DFT results

formula; space group; observed; theory; result
sodium ditungstate (Na2W2O7); Cmce; -; HSE06 hybrid DFT; theoretical lowest direct bandgap 5.46 eV
NbKS2; P63/mmc; -; HSE06 hybrid DFT; theoretical lowest direct bandgap 1.65 eV
K2Li2TiSe4; C222; -; HSE06 hybrid DFT; theoretical lowest direct bandgap 2.69 eV
In3SeS2; Cm; -; HSE06 hybrid DFT; theoretical lowest direct bandgap 1.50 eV
SnAu2MgS4; I-42m; -; HSE06 hybrid DFT; theoretical lowest direct bandgap 0.57 eV
Au2BaS8O28; I422; -; r2SCAN+rVV10; theoretical lowest direct bandgap 2.49 eV
silver metaphosphate (AgPO3); P212121; -; HSE06 hybrid DFT; theoretical lowest direct bandgap 4.02 eV
TlCl; Cmcm; TlCl (Pm-3m): smallest direct gap 3.42 eV; HSE06 hybrid DFT; theoretical lowest direct bandgap 3.05 eV
PtMnLa2O6; R-3; -; HSE06 hybrid DFT; theoretical lowest direct bandgap 2.54 eV
Th2CN4; P-3m1; -; HSE06 hybrid DFT; theoretical lowest direct bandgap 3.14 eV
vanadyl hydroxide (VO(OH)2); C2/c; -; r2SCAN+rVV10; theoretical lowest direct bandgap 1.21 eV
chalcopyrite zinc tin arsenide; -; band gap 0.7 eV; HSE06 hybrid DFT; "theoretical lowest direct bandgap 0.76 eV; theoretical E_g (with SOC) 0.64 eV"